DFT results

r2SCAN+D4 predicts that LaTeI (P21/c) has a calculated band gap of 1.93 eV. DFT (r2SCAN) gives Ir2MnSb (I4/mmm, No. 139) a magnetic anisotropy field calculated with the r2SCAN functional of -5.0 T, a r²SCAN magnetic hardness parameter of 0.00, a theoretical maximum energy product (r2SCAN) of 0 kJ/m³ and a r2SCAN saturation magnetization μ_0M_s of 0.81 T. DFT (r2SCAN) predicts that EuSi (europium monosilicide) (Cmcm, No. 63) has a shear modulus of 38 GPa and a Young modulus of 92 GPa. r2SCAN+rVV10 predicts that CdGa4Sb4Se (R3m, No. 160) has a volume per atom of 28.4 Å^3/atom. DFT (r2SCAN) predicts that MnFe2Ir2Pt (C2/m, No. 12) has a net magnetization of 0.00 μB per atom. DFT (r2SCAN) gives LiOCN (lithium cyanate) (R3m, No. 160) an E_f of -1.07 eV/atom. r2SCANh predicts that Si2SeS3 (P21) has an E_f of -0.72 eV/atom. r2SCAN+U predicts that Tl7Fe2F11 (Amm2, No. 38) has a mass per unit volume of 7.86 g cm⁻³ and an energy relative to competing phases of 34 meV atom⁻¹. r2SCAN+U gives KNiSnO4 (C2) a volume per atom of 14.4 Å^3/atom. DFT (PBE) gives Re2Al (I4/mmm, No. 139) a volume per atom of 14.5 Å^3/atom. r2SCAN+rVV10 gives NaAg2EuTe4 (I4mm, No. 107) (remark: the magnetic order is undecided) a maximum on-site magnetic moment of 6.82 μ_B, a saturation magnetic polarisation J_s of 0.37 T, a spin polarization ratio at the Fermi energy (absolute value) of 83 % and an energy of the lowest non-ferromagnetic order relative to the ferromagnetic state of 1 meV per magnetic atom. r2SCAN+U predicts that Fe2O3(OH) (C2/m, No. 12) (remark: the magnetic order is undecided) has a maximum on-site magnetic moment of 3.95 μ_B, a saturation magnetic polarisation J_s of 0.74 T, a spin polarization ratio at the Fermi energy (absolute value) of 100 % and an energy of the lowest non-ferromagnetic order relative to the ferromagnetic state of -80 meV per magnetic atom. DFT (r2SCAN) gives HfBeGa (P63/mmc, No. 194) an E_f of -0.47 eV/atom. r2SCAN+rVV10 gives CsIO2F4 (P-1, No. 2) an E_f of -1.61 eV/atom. r2SCAN+U predicts that Cs3FeO(PO4) (Ama2, No. 40) has a maximum on-site magnetic moment of 3.23 μ_B, a saturation magnetic polarisation J_s of 0.00 T and an energy of the lowest non-ferromagnetic order relative to the ferromagnetic state of -57 meV per magnetic atom. r2SCAN+rVV10 predicts that RaLu2Se2Br4 (P21/m) has a volume per atom of 32.4 Å^3/atom.